First-principles data

[HSE06] Ti₈Al₃ (space group #12), point defect Zn_Al (next to 12 Ti), 1 out of 9: energy of substitution = 0.73 eV